Ba3SnN (P63/mmc) | r²SCANh (remark: the magnetic order is undecided) | net magnetic moment μ: 0.2 μB/atom
NiZr₂P (P2₁/m), (101̄) surface plane, nonmagnetic calculation | r2SCAN meta-GGA | specific surface energy: 1.7 J m-2
Ta3AlC (Cmcm) | r²SCAN+rVV10 | net magnetic moment μ: 0.0 μB/atom
TbRb₅O₄ (Pmmn) | a thermal average over PBEsol's bands (fitted to HSE06's) | m*_cond (electrons, HSE06 bands): 0.469 m₀
FeRb₃O₃ (C2/m) | r2SCAN meta-GGA | calculated bandgap: 2.1 eV
Na2CuFeO4 (P2/m) | Meep, on r²SCAN+U with the gap of HSE06 | extinction ratio of the wire-grid polariser at a wavelength of 248 nm: 10.2 dB | wire-grid polarizer transmittance at 248 nm: 57 %
BaCu2S2 (I41/amd) | r2SCAN meta-GGA | net magnetic moment μ: 0.0 μB/atom
Pd₃Ti₂ (Cmcm) | isotropic Eliashberg theory in r²SCAN | T_c (isotropic Migdal–Eliashberg): 0.2 K
In₃Pd₄Ca₂ (Cmce) | r2SCAN meta-GGA | room-temperature resistivity: 23 μΩ·cm
AlTiGe (I4₁/amd) | linear response in r²SCAN | electron-phonon coupling constant: 0.27
Fe₆LiGe₄ (R3̄m) | r2SCAN meta-GGA | largest atom-resolved magnetic moment: 2.58 Bohr magnetons | net magnetization: 0.00 T | magnitude of the spin polarisation P at the Fermi energy: 0.00 % | E(lowest non-FM order) − E(FM): -30 meV per magnetic atom
Mn₂TmO₅ (Pbam) | r²SCAN with the gap of HSE06, with independent particles | extinction coefficient κ of the film at a wavelength of 193 nm: 1.26 | real part of the film's complex refractive index at 193 nm: 2.27
Cu₃RbSe₂ (P3̄m1) | r2SCAN meta-GGA | highest principal lattice thermal conductivity (LTC) at 300 K from an r2SCAN phonon BTE calculation: 1.13 W/m-K
ZnK₂O₂ (Ibam), gap: HSE06, wavelength: 589, thickness: 500 | an independent-particle absorption spectrum (r²SCAN, shifted to HSE06's gap) | calculated blueshift of the optical absorption onset from the electronic band gap: 0.08 eV | real part of the complex refractive index at 589 nm: 1.77 | birefringence at 589 nm: 0.071
MgNa₂Te₂ (Ibam) | r²SCAN+rVV10 | volume per atom: 31 A^3/atom
RuW₅Ta₆ (Immm) | the bands' velocities (r²SCAN, with PBEsol's spin-orbit correction) | unscreened plasma frequency ω_p from the r²SCAN functional: 6.05 eV